Computed values

At the r²SCAN+rVV10 level, Pb single atom + V_Te(top) + V_Te(bottom), same column, in free-standing 1H-MoTe2 monolayer (at its adsorption site) (remark: this method missed its lab check) shows an out-of-plane distance from the center plane of the sheet of 2.52 angstrom. At the r²SCAN+rVV10 level, single scandium adatom on suspended monolayer InSe without defects (at the top of the penetration barrier) shows an out-of-plane distance from the center plane of the sheet of 2.66 angstrom, a Bader effective charge of Sc, positive for electron loss of 1.44 e, a local magnetic moment on the Sc atom from Hirshfeld partitioning of 0.50 μB, a total magnetic moment of 1 μB, a shortest Sc–Se interatomic distance of 2.54 angstrom and a shortest Sc–In interatomic distance of 2.71 angstrom. According to r²SCAN+rVV10, one Zr atom on free-standing pristine monolayer GaSe (where it lands) (remark: this method missed its lab check; the atom pulls one of the sheet's from its place) has an out-of-plane distance from the center plane of the sheet of 2.45 angstrom. At the r²SCAN+rVV10 level, one Cs adatom on free-standing monolayer 1H-MoS2 with three vacant S columns around one ring (at its adsorption site) (remark: this method missed its lab check) shows an out-of-plane distance from the center plane of the sheet of 3.73 angstrom. At the r²SCAN+rVV10 level, one chlorine atom on suspended defect-free monolayer 1H-MoS2 (permeation TS) (remark: bonds of the sheet break open; new bonds form within the sheet) shows a vertical distance from the central plane of the sheet of 0.76 angstrom, a Bader net charge Q_Cl of -0.54 e, an on-site magnetic moment of Cl within the PAW radius of 0.03 μB, a closest Cl···Mo contact distance between guest and sheet of 2.39 angstrom, a maximal single-atom displacement in the host sheet of 1.42 angstrom and a sheet deformation energy of 9.25 eV. According to r²SCAN+rVV10, one Pt atom on free-standing monolayer 1H-MoS2 with two S vacancies, one in each face and as close as they can be, at 4% biaxial tension (where it lands) (remark: this method missed its lab check) has an out-of-plane distance from the center plane of the sheet of 1.79 angstrom. At the r²SCAN+rVV10 level, Cs adatom on free-standing 1L 1H-WS2 with a WS6 nanopore (one W and all six S bonded to it absent) (at its adsorption site) (remark: this method missed its lab check) shows an out-of-plane distance from the center plane of the sheet of 2.97 angstrom.